Computed values

Sb4S5 (P21) by r2SCAN+D3(BJ)-ATM → calculated E_g 1.66 eV